Computed values

NaV5Se8 (space group Cm) by r2SCAN meta-GGA → valence band effective density of states Nv at 300 K 2e+20 cm^-3, ΔE to next VB (same spin) 0.05 eV, magnitude of the VBM offset between spin channels 0.41 eV
Ba6AmO8 (space group Fm-3m) by r2SCAN meta-GGA → valence band effective density of states Nv at 300 K 7.7e+19 cm^-3, ΔE to next VB (same spin) 0.33 eV, magnitude of the VBM offset between spin channels 1.31 eV
CrMoF6 (space group R-3) by r2SCAN+U → valence band effective density of states Nv at 300 K 1.3e+21 cm^-3, ΔE to next VB (same spin) 0.01 eV, magnitude of the VBM offset between spin channels 0.75 eV
AgPuMo2O8 (space group I-4) by r2SCAN meta-GGA → valence band effective density of states Nv at 300 K 1.8e+21 cm^-3, ΔE to next VB (same spin) 0.27 eV, magnitude of the VBM offset between spin channels 1.80 eV
C18H10Ca2CuO14 (space group P-1) by r2SCAN+rVV10 → valence band effective density of states Nv at 300 K 6.4e+20 cm^-3, ΔE to next VB (same spin) 0.21 eV, magnitude of the VBM offset between spin channels 0.25 eV
Fe2OF3 (space group Imma) by r2SCAN+U → valence band effective density of states Nv at 300 K 1.5e+21 cm^-3, ΔE to next VB (same spin) 0.32 eV, magnitude of the VBM offset between spin channels 1.27 eV
LiVMoF6 (space group P-31c) by r2SCAN+U → valence band effective density of states Nv at 300 K 7.3e+20 cm^-3, ΔE to next VB (same spin) 0.00 eV
KFeRhCl6 (space group P312) by r2SCAN+U+rVV10 → valence band effective density of states Nv at 300 K 1.3e+21 cm^-3, ΔE to next VB (same spin) 0.30 eV, magnitude of the VBM offset between spin channels 0.28 eV